DFT results

* cubic CdF2, (110) surface plane, 21.0 Å film: r2SCAN+D3(BJ) IP 7.64 eV [expt.: CdF2 (Fm-3m): ionisation energy = 11.7 eV (photoemission threshold, Ar-sputtered and annealed surface, UPS)]
* spinel Sn3N4, neutral Sn-site vacancy (VSn) (6-fold site), 28-atom cell: PBE+D3 cell spin magnetic moment 4 μB, largest atomic spin magnetic moment 0.215 μB
* rutile VO2, W replacing vanadium (W_V), under +1.6% of biaxial strain in the (001) plane, 1 in 8: WC density of electronic states g(E) within roughly 0.4 eV on either side of the Fermi level 0.464 states/eV per atom, spin polarization around the Fermi energy 75.77 %, cell spin magnetic moment 8.925 μB, largest atomic spin magnetic moment 1.240 μB
* Pb2TeS (space group R-3m), O replacing S (OS), 1 in 7: DFT (PBE) (remark: doubtful: it includes the strain energy of another functional's geometry) substitution energy -0.26 eV